Simulation summary

tetragonal Cl4 Ga1 Li1 (No. 82) was studied in BEEF-vdW (remark: doubtful: it relaxed to a cell whose proportions differ from the given one's by over 8%), where its formation energy per atom equals -1.54 eV/atom.